First-principles data

According to MACE-MPA-0 (machine-learned potential), monoclinic SnCd2Pb2Se5 (C2/m) (remark: without LO-TO splitting) has a maximum zone-center phonon frequency (no LO-TO splitting) of 146 1/cm.